{"compound": "N2W", "space_group": "P6422", "method": "r²SCAN+D3(BJ)", "mean high-frequency relative permittivity": 8.930, "static refractive index n(0) averaged over directions": 2.988}